perovskite KNiF3 [Pm-3m] / HSE06 / bandgap calculated with the HSE06 hybrid functional 6.21 eV [experiment: band gap = 6.2 eV (cubic perovskite, approximate value)]